Crystal; Space group; Theory; Remark; Result; experimental value
Ga2In3ScN6; P3m1; GGA-PBEsol; doubtful; "mean electronic dielectric constant ε_∞ 7.519; isotropically averaged refractive index n(λ → ∞) 2.742"; -
matlockite-type BaFCl; P4/nmm; DFT-LDA; -; "mean electronic dielectric constant ε_∞ 3.028; isotropically averaged refractive index n(λ → ∞) 1.740; birefringence (n_e − n_o) -0.013"; refractive index = 1.64 (tetragonal, at 589 nm, single index listed)